Calculated properties

uncovered (0001) face of cobalt, surface Co atom (bonded to H and 9 Co, and to Si of the adsorbate; 0.1 Å above the adsorbate-free surface's top heavy atom) beside reacted SiHMe3 (split into C3H9Si (on Co) and H (on Co)), coverage 1.19 per nm²
functional: r2SCAN+rVV10
remark: other products may be lower
bond distance R(Co–H): 1.76 Å
lower end of the Co–Co bond-length range: 2.45 Å
max. Co-Co bond distance: 2.50 Å
Co–Si bond length to the adsorbate: 2.65 Å

CoSi2(111) without adsorbates, its outer trilayer consisting of one Co plane between two Si planes, surface Co atom (bonded to H and 7 Si; 0.5 Å below the adsorbate-free surface's top heavy atom) beside reacted SiH3(NMe2) (split into C2H8NSi (on Co and Si) and H (on Co and Si)), coverage 0.91 per nm²
functional: r2SCAN+rVV10
remark: other products may be lower
bond distance R(Co–H): 1.60 Å
min. Co-Si bond distance: 2.24 Å
largest bonded Co–Si distance: 2.38 Å